Computed values

According to DFT-PBE, hexagonal IrRh₃ (P6̄m2) has an electronic DOS g(E_F) of 1.286 states/eV per atom.